First-principles data

crystal & space group & system & theory & remark & result \\
\hline
GeHfO3 & R3m & (11-20) surface, 8.6 Å film & r2SCAN+D3(BJ) & - & surface energy γ 1.1 J/m^2 \\
trigonal C$_{2}$Hf$_{3}$NbSi$_{2}$(11$\bar{2}$0) surface & P3m1, No. 156 & 4.8 Å film & r²SCAN & - & mean nearest-neighbour distance 2.240 Å; film thickness (nucleus to nucleus) 3.310 Å; shortest interatomic contact 2.040 Å \\
tetragonal GaLa$_{2}$Zn$_{7}$ & P$\bar{4}$m2, No. 115 & neutral vacancy on the zinc sublattice (site 4 of 5), 30-atom cell & HSE06 & - & density of states within about 0.4 eV of the Fermi energy 0.505 states/eV per atom \\
MoFeRhNi & I-4m2 & - & PBEsol+DMFT & - & largest persistent d-electron local moment in the paramagnet 1.642 Bohr magnetons; max. instantaneous d moment 2.278 Bohr magnetons; quasiparticle mass enhancement factor m*/m$_{b}$ 2.968 \\
hexagonal MoNb$_{2}$S$_{8}$V & P$\bar{6}$m2, No. 187 & - & HSE06+D3(BJ) & - & bulk elastic modulus 64 GPa \\
IrAlO4 & I41md & - & MACE-MPA-0 (machine-learned potential) & - & heat of formation -1.8 eV atom⁻¹ \\
cubic Al$_{2}$Np & Fd$\bar{3}$m, No. 227 & strontium dopant on a neptunium site, 25% Sr & PBEsol+SOC & - & density of states within about 0.4 eV of the Fermi energy 1.511 states/eV per atom; total spin moment m$_{s}$ of the cell 11.16 Bohr magnetons; maximum site-projected spin moment 3.470 Bohr magnetons; maximum magnitude of the site-projected orbital moment 3.198 Bohr magnetons \\
Sc8Ru2Al & Cm & Zr substituting for Sc (5-fold site), 1 in 24 & r²SCAN & - & substitution energy E$_{sub}$ 0.5 eV \\
cubic GaMg$_{3}$ & Pm$\bar{3}$m, No. 221 & - & r²SCAN & - & computed energy gap 0.0 eV \\
NbNiCuAl & F-43m & (110) surface, 10.6 Å film & HSE06 & doubtful: it includes the strain energy of another functional's geometry & surface energy γ 1.9 J/m^2 \\
tetragonal Bi$_{2}$Cs$_{2}$Lu$_{2}$S & I4/mmm, No. 139 & neutral vacancy on the cesium sublattice, 35-atom cell, from the pure elements & rev-vdW-DF2 & doubtful: it includes the strain energy of another functional's geometry & formation energy E$_{f}$ 1.8 eV \\
hexagonal Ni$_{2}$Sn$_{3}$ & P6$_{3}$/mmc, No. 194 & - & PET-OMat-S (machine-learned potential) & - & Hill-averaged shear modulus G$_{H}$ 41.15 GPa; Hill-averaged Young's modulus 107.8 GPa; elastic constant C$_{11}$ 140.5 GPa; elastic constant C$_{12}$ 79.25 GPa; elastic constant C$_{13}$ 62.86 GPa; elastic constant C$_{33}$ 158.0 GPa \\
rhombohedral In$_{7}$Te$_{10}$ & R32, No. 155 & copper dopant on an indium site (site 3 of 3), 1 in 14 & HSE06 & - & a 15.48 Å; c 18.96 Å; ⟨d⟩ from the doped site to its 4 NNs 2.664 Å; change in cell volume per atom 0.656 % \\
orthorhombic Co$_{3}$CuNb$_{2}$(010) surface & Ama2, No. 40 & 12.3 Å film & r²SCAN & - & magnetic moment 0.9 Bohr magnetons per atom \\
triclinic NScZr$_{4}$ & P$\bar{1}$, No. 2 & neutral vacancy on the nitrogen sublattice, 36-atom cell, from the pure elements & PBEsol & - & formation energy E$_{f}$ 3.9 eV \\
rhombohedral Sb$_{3}$SrZn$_{3}$ & R$\bar{3}$, No. 148 & neutral vacancy on the strontium sublattice, 28-atom cell, from the pure elements & r²SCAN & - & formation energy E$_{f}$ 3.9 eV \\
monoclinic Cd$_{2}$Hg$_{2}$S$_{7}$SeZn$_{4}$ & Pm, No. 6 & - & PET-OMAD-S (machine-learned potential) & - & Hill-averaged shear modulus G$_{H}$ 22.40 GPa; Hill-averaged Young's modulus 60.22 GPa; ω$_{max}$(Γ) of the simulation cell 328.1 cm-1; mixing energy relative to CdHgZn$_{2}$S$_{4}$ and CdHgZn$_{2}$Se$_{4}$ in the R3m structure 0.246 meV/atom; Poisson's ratio from the Hill-averaged bulk and shear moduli 0.344; longitudinal wave speed c$_{L}$ in a polycrystal 4.132 km/s \\
AuCu$_{2}$Sn$_{4}$ & - & (0001)-oriented film, about 9 Å thick (on the ordered crystal's own axes), with Bi for the outermost Sn & PBEsol & - & density of states within about 0.2 eV of the Fermi energy 0.490 states/eV per atom \\
monoclinic Br$_{4}$Cl$_{2}$K$_{2}$Nb(001) surface & C2/m, No. 12 & 5.9 Å film & PBEsol+DMFT & - & largest persistent d-electron local moment in the paramagnet 0.938 Bohr magnetons; max. instantaneous d moment 1.637 Bohr magnetons \\
TiAl3-type Ga$_{3}$Hf & - & tin dopant on a gallium site (site 2 of 2), 1 in 27 & r²SCAN & - & density of states within about 0.4 eV of the Fermi energy 0.242 states/eV per atom \\
tetragonal manganese mononitride & - & indium dopant on a manganese site, 1 in 16 & r²SCAN & - & a 3.005 Å; c 4.206 Å; ⟨d⟩ from the doped site to its 6 NNs 2.218 Å; change in cell volume per atom 3.204 % \\
monoclinic Al$_{3}$GaIn$_{2}$N$_{7}$Sc & Cm, No. 8 & - & r²SCAN & - & V/N 12 Å3/atom \\
hexagonal BCa$_{3}$O$_{3}$P & P6$_{3}$/mmc, No. 194 & germanium dopant on a boron site, 1 in 6 & r²SCAN & - & computed largest E$_{g}$ near the Fermi energy 2.098 eV; computed HOMO-LUMO energy gap ΔE$_{HL}$ 0.477 eV \\
monoclinic Ba$_{5}$CrN$_{5}$ & C2/m, No. 12 & - & r²SCAN & - & computed largest E$_{g}$ near the Fermi energy 0.463 eV; computed HOMO-LUMO energy gap ΔE$_{HL}$ 0.235 eV \\